Simulation summary

a-InGaZnO₄ at a low density of 4.75 g/cm³, O atom (neighbours Zn at 1.96 Å (which has 3 O), In at 2.09 Å (5 O), In at 2.12 Å (5 O); 3.19 Å from the defect) at interstitial H (charge -1; as H on metal; nearest metals Zn at 1.6 Å, Zn at 1.7 Å, Ga at 3.7 Å, In at 3.8 Å and Zn at 3.9 Å) | r2SCAN meta-GGA (remark: not checked against measurements; a learned potential made the glass; usually not the lowest form at this charge; includes a lasting rearrangement of the glass; without the cell's charged background, about 0.2 eV higher per unit of positive charge; with the core hole its sign may differ) | initial-state O 1s binding energy relative to the average for oxygen in the defect-free film: -0.67 eV | initial-state O 1s core-level shift (CLS) from the same atom's binding energy in the pristine structure: -0.51 eV